Computed values

Crystal  System  Theory  Remark  ¹⁷O quadrupolar coupling constant C_Q [MHz]  Quadrupolar asymmetry parameter ηQ
amorphous Ga-Zn-O with Ga:Zn = 5:1  O atom (bonded to 2 Ga and 1 Zn; 2.88 Å from the defect) at an O vacancy with two H 2.7 and 4.2 Å away (charge +2; as one H on metal and a hydroxyl; the missing O was bonded to 3 Ga; the metals nearest to the vacant site are Ga at 2.0 Å, Ga at 2.1 Å, Ga at 2.4 Å, Ga at 2.8 Å and Ga at 3.4 Å)  r2SCAN meta-GGA  such values missed their lab check; a learned potential made the glass; the sign means little, as η is near 1  -4.55  0.95